{"compound": "CoCu (100) surface", "space_group": "C2/m, #12", "system": "t_film = 8.1 Å", "method": "AM05", "remark": "doubtful: it includes the strain energy of another functional's geometry", "surface formation energy [J/m^2]": 2.42}
{"compound": "PbSnBi2", "space_group": "P3m1", "system": "(11-20) surface, 5.1 Å film", "method": "SevenNet-l3i5 (machine-learned potential)", "surface formation energy [J/m^2]": 0.11}
{"compound": "matlockite-type PbFBr (100) surface", "system": "t_film = 10.4 Å", "method": "PBEsol", "surface formation energy [J/m^2]": 0.30}
{"compound": "Cu₂GeSe₃ (010) surface", "space_group": "Cc, #9", "system": "t_film = 11.8 Å", "method": "PBEsol", "surface formation energy [J/m^2]": 0.43}
{"compound": "B2 TiZn (110) surface", "system": "t_film = 4.4 Å", "method": "PBEsol", "surface formation energy [J/m^2]": 1.97}
{"compound": "Co₂GaSn (110) surface", "space_group": "P4/mmm, #123", "system": "t_film = 6.4 Å", "method": "SevenNet-0 (machine-learned potential)", "surface formation energy [J/m^2]": 1.04}
{"compound": "Zn₂SSe (112̄0) surface", "space_group": "P3m1, #156", "system": "t_film = 9.6 Å", "method": "BLYP+D3", "remark": "doubtful: it includes the strain energy of another functional's geometry", "surface formation energy [J/m^2]": 0.76}
{"compound": "CoAg (112̄0) surface", "space_group": "R3̄m, #166", "system": "t_film = 5.4 Å", "method": "PBE", "surface formation energy [J/m^2]": 1.10}